First-principles data

We ran r2SCAN on HSE06 geometries on a C dopant on a Si site in β-Si3N4 (charge -1, spin 1/2, about C1 symmetry, nucleus: C with 3 N at 1.44 to 1.46 Å, part of the defect and with the most spin) (remark: this charge is never the stable one) and found that its net spin within the atom's Voronoi cell is 0.650 electrons.

When the H interstitial complexed with a La dopant on a Hf site in monoclinic HfO2 [P2_1/c] (charge -1, spin 1/2, about C1 symmetry, nucleus: La with 7 O at 2.24 to 2.48 Å and 1 H at 2.83 Å, part of the defect, 3.51 Å from the atom with the most spin) is calculated with r2SCAN on HSE06 geometries (remark: this charge is never the stable one), the net spin within the atom's Voronoi cell is 0.004 electrons.

We ran HSE06 hybrid DFT on a silicon–carbon divacancy in 3C-SiC (3C polytype, charge 0, spin 1, about C3v symmetry, nucleus: Si with 4 C at 1.88 to 1.89 Å, 4.72 Å from the atom with the most spin, mean of 3 alike) and found that its net spin within the atom's Voronoi cell is -0.001 electrons.

When a silicon–oxygen divacancy in quartz (SiO2) [P3_221] (charge -1, spin 1/2, about C1 symmetry, nucleus: Si with 4 O at 1.60 to 1.62 Å, 6.52 Å from the atom with the most spin) is calculated with r2SCAN on HSE06 geometries, the net spin within the atom's Voronoi cell is 0.001 electrons.

When the H interstitial complexed with the Fe interstitial in diamond cubic Si [Fd-3m] (charge +2, spin 3/2, about Cs symmetry, nucleus: Si with 4 Si at 2.36 to 2.41 Å and 1 Fe at 2.77 Å, 2.77 Å from the atom with the most spin, mean of 2 alike) is calculated with r2SCAN on HSE06 geometries, the net spin within the atom's Voronoi cell is -0.003 electrons.

When an oxygen divacancy in hexagonal La2O3 (charge -2, spin 1, on the O site with 6 La at a mean 2.73 Å and the O site with 4 La at a mean 2.39 Å, about Cs symmetry, nucleus: La with 7 O at 2.32 to 2.74 Å, 6.64 Å from the atom with the most spin, mean of 2 alike) is calculated with HSE06 hybrid DFT, the net spin within the atom's Voronoi cell is 0.005 electrons, the atomic d spin population ρd (PAW sphere) is 0.003 electrons and the atomic f spin population ρf (PAW sphere) is 0.001 electrons.

We ran DD-PBE0 on HSE06 geometries on a Fe dopant on a Si site in Si2N2O [Cmc2_1] (charge -2, spin 2, about C1 symmetry, nucleus: Si with 1 O at 1.64 Å and 3 N at 1.64 to 1.75 Å, 3.04 Å from the atom with the most spin) and found that its net spin within the atom's Voronoi cell is 0.005 electrons.

We ran DD-PBE0 on HSE06 geometries on a silicon–germanium divacancy in zinc-blende SiGe (an ordered alloy, charge -2, spin 1, about Cs symmetry, nucleus: Si with 4 Ge at 2.40 to 2.42 Å, 8.06 Å from the atom with the most spin, mean of 2 alike) and found that its net spin within the atom's Voronoi cell is 0.017 electrons.